We ran HSE06 on r2SCAN geometries on an In atom (neighbours O at 2.07, 2.07, 2.12, 2.20 and 2.26 Å; nearest metal Zn at 2.78 Å; 2.59 Å from the defect) at an O vacancy (charge +1; the missing O was bonded to 2 In, 1 Ga and 1 Zn; nearest metals Ga at 2.1 Å, In at 2.1 Å, Zn at 2.6 Å, In at 2.6 Å and Zn at 3.5 Å) in underdense amorphous InGaZnO4 of density 4.75 g/cm³ (remark: a learned potential made the glass; this form is never the stable one in HSE06) and found that its s-orbital spin population in the atom's PAW sphere is 0.003 electrons, its p-orbital spin population in the atom's PAW sphere is 0.001 electrons and its nd↑ − nd↓ in the atom's PAW sphere is 0.001 electrons.

When the reaction [C5H8O2]H* + RuO4 → [C5H8O2]ORuO2(OH)* at a full inhibitor layer of pivalic acid (bound by tBuCOOH + NH2* → C5H9O2* + NH3; 3.4 per nm²), less one molecule per cell, on amorphous Si3N4 with 4.3 NH2 and 4.3 NH per 100 Å² of surface (1.16 nm² cell) is calculated with rev-vdW-DF2//r2SCAN+rVV10 (remark: not checked against measurements; an unconfirmed saddle; its edge-sharing tetrahedra may be unusually reactive; one patch of a glass that a learned potential made; the slab has a lower form), the energy of the transition state with respect to the separated reactants is 0.66 eV and the activation energy Ea referenced to the adsorbed state is 1.25 eV.